{"compound": "LuSbI6", "space_group": "C2", "system": "+2% (001) biaxial strain", "method": "r²SCAN+D3(BJ)", "maximum distance from Lu to its first-shell neighbors [Å]": 2.984, "εzz (z normal to the (001) plane) [%]": -0.872}
{"compound": "YLu3Zr2P6", "space_group": "Amm2", "system": "+0.75% (010) biaxial strain", "method": "r2SCAN", "maximum distance from Lu to its first-shell neighbors [Å]": 2.797, "εzz (z normal to the (010) plane) [%]": -0.180}
{"compound": "LiLu2RuO6", "space_group": "P21/c", "system": "uniaxial strain ∥ [010]: -2.4%", "method": "HSE06", "maximum distance from Lu to its first-shell neighbors [Å]": 2.912, "average lateral strain [%]": 1.182}